First-principles data

- HfNbO4 [P-4m2], -3.6% [110] uniaxial strain: DFT (LDA) calculated bandgap 0.00 eV
- Co2PBr [P-6m2], -1.5% biaxial strain in the (0001) plane: DFT (PBE) volume per atom 14.2 Å^3/atom